Computed values

## BiGeSe₄ (#13)
r2SCAN+rVV10 results
energy of formation: -0.3 eV per atom

## Ca2MnAl3 (C2), (101) surface
r2SCAN results
work function: 3.2 eV

## Ag2PtZrO5 (Pmn21)
r2SCAN results
computed band gap: 0.4 eV

## RuIrO5 (P21/c)
r2SCAN+rVV10 results
largest atomic moment: 0.79 μB
magnetisation: 0.00 T
lead of parallel spins over the best other order: -70 meV per magnetic atom

## AlZnCo₂ (#225)
r2SCAN results
net moment: 0.0 μB per atom

## WTaNaN₄ (#2)
r2SCAN results
volume: 13 Å³ per atom

## Ti2Fe2Ir2GaGe (P-4m2)
r2SCAN results
net moment: 0.0 μB per atom

## VFe2B4 (Immm)
r2SCAN results
energy of formation: -0.5 eV per atom